DFT results

At the vdW-DF level, the (010) surface of VInF3 [C2/m] (8.0 Å film) shows a magnetic moment of 0.50 μB/atom.
At the r²SCAN level, a (11-20) slab of hexagonal Y2TeS [#194] (film 10.0 angstroms in thickness) shows a mean distance to the nearest neighbour of 2.766 Å, a distance between the film's outermost nuclei of 8.695 Å and a shortest distance between two atoms of 2.633 Å.
According to sX-LDA, W on the Bi site in hexagonal Bi2Ge3O9 [#176] (1 in every 4 substituted) (remark: doubtful) has a calculated widest gap near the Fermi level of 2.176 eV.
According to r²SCAN, monoclinic Li3Al2GaS6 [#8] has a shear modulus (Hill average) of 19.67 GPa, a Young's modulus (Hill average) of 53.51 GPa, a highest zone-centre vibration of the computed cell of 482.4 cm⁻¹, a Poisson's ratio (Hill average) of 0.360, a longitudinal speed of sound in a polycrystal of 5.825 km/s and a transverse speed of sound in a polycrystal of 2.722 km/s.
At the HSE06 level, the (110) surface of Ni2MoGe3 [Pmc21] (9.8 Å film) shows a work function of 4.65 eV.
At the r²SCAN level, N substituting for Si (site 2 of 4) in SnSi2 [P2/m] (1 in 16) shows a lattice constant a of 7.298 Å, a lattice constant b of 4.024 Å, a lattice constant c of 9.892 Å, a mean distance from the doped site to its 4 nearest neighbours of 2.227 Å and a change in volume per atom of -1.774 %.
According to PBEsol, tetragonal CrPd2Ag [#123] has a density of states within about 0.4 eV of the Fermi level of 0.856 states/eV per atom, a spin polarisation near the Fermi level of 73.66 %, a shear modulus (Hill average) of 70.49 GPa, a Young's modulus (Hill average) of 184.7 GPa, an elastic constant C11 of 225.8 GPa and an elastic constant C12 of 114.0 GPa.
At the BLYP level, a (110)-oriented film of Pd2AgSb (approximately 9 Å thick, indexed in the ordered unit cell, with Cu on the outermost Ag sites) shows a work function of 4.28 eV.